First-principles data

amorphous InGaZnO4 (cooled at 3 K/ps), Zn atom (bonded to 4 O at 1.91 to 2.03 Å), defect-free, quenched sample 4; r2SCAN with semicore states (remark: such values missed their lab check; a learned potential made the glass); QCC C_Q for Zn-67 -23.5 MHz